formula; space group; system; method; remark; average nearest-neighbour interatomic distance [Å]; distance between the top and bottom atomic planes of the slab [Å]; shortest interatomic distance d_min [Å]
orthorhombic indium monoselenide; #58; (010) surface, slab thickness = 16.6 Å; GGA-PBEsol; -; 2.687; 13.83; 2.647
orthorhombic Co2NiSi6; #71; (100) surface, slab thickness = 5.7 Å; GGA-PBE; -; 2.307; 3.825; 2.296
rhombohedral CoCu; #166; (11-20) surface, slab thickness = 4.9 Å; GGA-PBEsol; -; 2.362; 3.655; 2.310
cubic gold; #225; (001) surface, slab thickness = 6.1 Å; GGA-PBEsol; -; 2.859; 4.008; 2.859
tetragonal InZrCN; #123; (110) surface, slab thickness = 7.0 Å; GGA-PBE; -; 2.246; 4.852; 2.172
monoclinic Y2CdZrO6; #14; (001) surface, slab thickness = 5.8 Å; GGA-PBE; -; 2.070; 4.660; 1.952
tetragonal MnCoCuAl; #99; (110) surface, slab thickness = 6.3 Å; GGA-PBE; not the ground state; 2.473; 4.378; 2.392
orthorhombic LaScAl2O6; #44; (100) surface, slab thickness = 7.9 Å; GGA-PBEsol; -; 1.946; 7.340; 1.794